Simulation summary

r²SCAN run on triclinic Al7 Ca1 Gd7 O24 Si1 (P1, No. 1) finished: ρ_calc = 7.07 g/cm³, ΔE vs. competing phases = 25 meV per atom, cohesive energy = 6.73 eV atom⁻¹